{"compound": "tetragonal MgZnGa6", "space_group": "No. 123", "system": "neutral interstitial hydrogen (H_i), cell size N_atoms = 32", "method": "DFT (PBEsol)", "largest shift of a host atom [Å]": 0.273}
{"compound": "Hf2TiPt9", "space_group": "P4/mmm", "system": "neutral N interstitial, 24-atom cell", "method": "r2SCAN meta-GGA", "largest shift of a host atom [Å]": 0.211}
{"compound": "trigonal Sc6RhTe2", "space_group": "No. 157", "system": "neutral antisite rhodium on the scandium sublattice (Rh_Sc) (14-fold site), cell size N_atoms = 27", "method": "r2SCAN meta-GGA", "largest shift of a host atom [Å]": 0.302}
{"compound": "tetragonal LaGa6Al", "space_group": "No. 123", "system": "neutral interstitial hydrogen (H_i), cell size N_atoms = 32", "method": "DFT (PBEsol)", "largest shift of a host atom [Å]": 0.216}
{"compound": "triclinic Ta3As", "space_group": "No. 1", "system": "neutral interstitial carbon (C_i), cell size N_atoms = 32", "method": "r2SCAN meta-GGA", "largest shift of a host atom [Å]": 0.327}
{"compound": "monoclinic SrCaPb2Te4", "space_group": "No. 10", "system": "neutral interstitial copper (Cu_i), cell size N_atoms = 32", "method": "r2SCAN meta-GGA", "largest shift of a host atom [Å]": 0.267}
{"compound": "monoclinic BaSn2O3", "space_group": "No. 5", "system": "neutral tin interstitial (Sn_i), cell size N_atoms = 36", "method": "DFT (PBEsol)", "largest shift of a host atom [Å]": 1.024}
{"compound": "orthorhombic Ca5Ag3", "space_group": "No. 69", "system": "neutral silver interstitial (Ag_i), cell size N_atoms = 32", "method": "r2SCAN meta-GGA", "largest shift of a host atom [Å]": 0.859}
{"compound": "Ga6N3P2As", "space_group": "Pm", "system": "neutral Li interstitial, 24-atom cell", "method": "r2SCAN meta-GGA", "largest shift of a host atom [Å]": 0.185}
{"compound": "monoclinic TiSi3O8", "space_group": "No. 5", "system": "neutral silicon interstitial (Si_i), cell size N_atoms = 24", "method": "DFT (PBEsol)", "largest shift of a host atom [Å]": 0.356}
{"compound": "monoclinic CdHg5Te6", "space_group": "No. 6", "system": "neutral tellurium-site vacancy (V_Te) (site 2 of 6), cell size N_atoms = 24", "method": "r2SCAN meta-GGA", "largest shift of a host atom [Å]": 3.449}
{"compound": "triclinic Cd5Hg3Se6Te2", "space_group": "No. 1", "system": "neutral mercury interstitial (Hg_i), cell size N_atoms = 32", "method": "r2SCAN meta-GGA", "largest shift of a host atom [Å]": 0.265}
{"compound": "monoclinic InAl3P2As2", "space_group": "No. 6", "system": "neutral phosphorus interstitial (P_i), cell size N_atoms = 32", "method": "r2SCAN meta-GGA", "largest shift of a host atom [Å]": 1.083}
{"compound": "tetragonal Sr2Zn4GaSn3", "space_group": "No. 115", "system": "neutral interstitial boron (B_i), cell size N_atoms = 30", "method": "DFT (PBEsol)", "largest shift of a host atom [Å]": 0.833}
{"compound": "trigonal BaInVF6", "space_group": "No. 156", "system": "neutral barium interstitial (Ba_i), cell size N_atoms = 27", "method": "r2SCAN meta-GGA", "largest shift of a host atom [Å]": 3.965}
{"compound": "La2AlGe2", "space_group": "P4/mbm", "system": "neutral H interstitial, 30-atom cell", "method": "r2SCAN meta-GGA", "largest shift of a host atom [Å]": 0.166}
{"compound": "trigonal FrAsTeO6", "space_group": "No. 149", "system": "neutral interstitial lithium (Li_i), cell size N_atoms = 27", "method": "r2SCAN meta-GGA", "remark": "doubtful: the cell's symmetry or starting geometry may have kept it from a lower structure", "largest shift of a host atom [Å]": 0.355}
{"compound": "cubic caesium cadmium chloride", "system": "neutral interstitial hydrogen (H_i), cell size N_atoms = 35", "method": "r2SCAN meta-GGA", "largest shift of a host atom [Å]": 0.387}
{"compound": "tetragonal CaCu6As2", "space_group": "No. 123", "system": "neutral interstitial boron (B_i), cell size N_atoms = 36", "method": "r2SCAN meta-GGA", "largest shift of a host atom [Å]": 0.444}
{"compound": "monoclinic CsNbP2O8", "space_group": "No. 12", "system": "neutral phosphorus interstitial (P_i), cell size N_atoms = 36", "method": "DFT (PBEsol)", "largest shift of a host atom [Å]": 1.424}
{"compound": "monoclinic Rh3PtGa2", "space_group": "No. 10", "system": "neutral interstitial oxygen (O_i), cell size N_atoms = 24", "method": "r2SCAN meta-GGA", "largest shift of a host atom [Å]": 0.296}
{"compound": "triclinic Si7C4Ge3", "space_group": "No. 1", "system": "neutral silicon-site vacancy (V_Si) (site 5 of 7), cell size N_atoms = 28", "method": "r2SCAN meta-GGA", "largest shift of a host atom [Å]": 1.960}
{"compound": "trigonal MgZn5SeTe5", "space_group": "No. 156", "system": "neutral magnesium interstitial (Mg_i), cell size N_atoms = 36", "method": "DFT (PBEsol)", "largest shift of a host atom [Å]": 0.795}
{"compound": "hexagonal YRuP", "space_group": "No. 189", "system": "neutral interstitial hydrogen (H_i), cell size N_atoms = 27", "method": "r2SCAN meta-GGA", "largest shift of a host atom [Å]": 0.211}
{"compound": "tetragonal Ga3Al2N2P3", "space_group": "No. 119", "system": "neutral interstitial lithium (Li_i), cell size N_atoms = 50", "method": "r2SCAN meta-GGA", "largest shift of a host atom [Å]": 0.155}
{"compound": "pyrite-type cadmium peroxide", "system": "neutral interstitial lithium (Li_i), cell size N_atoms = 24", "method": "r2SCAN meta-GGA", "largest shift of a host atom [Å]": 0.423}
{"compound": "triclinic SrCa2CuF8", "space_group": "No. 2", "system": "neutral interstitial hydrogen (H_i), cell size N_atoms = 36", "method": "r2SCAN meta-GGA", "largest shift of a host atom [Å]": 0.474}
{"compound": "InGa5Al2N8", "space_group": "P3m1", "system": "neutral Cu interstitial, 48-atom cell", "method": "r2SCAN meta-GGA", "largest shift of a host atom [Å]": 0.202}
{"compound": "trigonal Ba3Ti2InO9", "space_group": "No. 164", "system": "neutral titanium interstitial (Ti_i), cell size N_atoms = 30", "method": "r2SCAN meta-GGA", "largest shift of a host atom [Å]": 0.935}
{"compound": "Hf2ZrNi4Si4", "space_group": "C2/m", "system": "neutral Si interstitial, 33-atom cell", "method": "r2SCAN meta-GGA", "largest shift of a host atom [Å]": 1.075}
{"compound": "hexagonal Hf6PtIn2", "space_group": "No. 189", "system": "neutral hafnium-site vacancy (V_Hf) (14-fold site), cell size N_atoms = 27", "method": "r2SCAN meta-GGA", "largest shift of a host atom [Å]": 0.179}
{"compound": "Be2CdHgTe4", "space_group": "I-4", "system": "neutral Te vacancy, 40-atom cell", "method": "r2SCAN meta-GGA", "largest shift of a host atom [Å]": 1.678}